First-principles data

amorphous In-Ga oxide (In:Ga = 1:2), H atom (of a hydroxyl; nearest O at 1.000 and 1.59 Å; its O has Ga at 2.08 Å (which has 5 O), Ga at 2.13 Å (5 O), In at 2.20 Å (6 O)) at interstitial H (charge +1; as a hydroxyl; nearest metals In at 2.5 Å, In at 2.5 Å, In at 2.7 Å, Ga at 2.7 Å and Ga at 2.7 Å) | LAK on r2SCAN geometries (remark: such values missed their lab check, which had only other elements; a learned potential made the glass) | C_Q (e²qQ/h) of ²H: 0.185 MHz | asymmetry parameter of the nuclear quadrupole interaction: 0.06
amorphous In-Ga oxide (In:Ga = 2:1), H atom (of a hydroxyl; nearest O at 0.994 and 1.70 Å; its O has In at 2.24 Å (which has 3 O), In at 2.29 Å (5 O), In at 2.33 Å (7 O)) at interstitial H (charge -1; as a hydroxyl; nearest metals In at 2.6 Å, In at 2.6 Å, In at 2.6 Å, Ga at 2.8 Å and In at 2.9 Å) | r2SCAN (remark: such values missed their lab check, which had only other elements; a learned potential made the glass; it may ionize in a larger cell; metals trap two of the electrons, and in HSE06 such forms are almost never as stable as charge +1) | C_Q (e²qQ/h) of ²H: 0.208 MHz | asymmetry parameter of the nuclear quadrupole interaction: 0.05
amorphous oxide with a metal composition of In:Ga:Zn = 3:2:1, H atom (neighbours In at 1.84 Å (which has 5 O), In at 1.93 Å (5 O); nearest O at 2.47 and 2.53 Å) at interstitial H (charge -1; as H on metal; nearest metals In at 1.8 Å, In at 1.9 Å, Ga at 2.9 Å, Ga at 3.0 Å and Ga at 3.1 Å) | HSE06 on r2SCAN geometries (remark: such values missed their lab check, which had only other elements; a learned potential made the glass; usually not the lowest form at this charge; includes a lasting rearrangement of the glass) | C_Q (e²qQ/h) of ²H: 0.069 MHz | asymmetry parameter of the nuclear quadrupole interaction: 0.16
amorphous oxide with a metal composition of In:Ga:Zn = 1:4:1, H atom (neighbours Ga at 1.57 Å (which has 3 O); nearest O at 2.63 and 2.69 Å) at an O vacancy holding two H (charge +2; as one H on metal and a hydroxyl; the missing O was bonded to 2 Ga and 1 Zn; nearest metals Ga at 1.9 Å, Ga at 2.2 Å, Zn at 2.6 Å, Ga at 3.0 Å and Ga at 3.6 Å) | r2SCAN (remark: such values missed their lab check, which had only other elements; a learned potential made the glass) | C_Q (e²qQ/h) of ²H: 0.074 MHz | asymmetry parameter of the nuclear quadrupole interaction: 0.16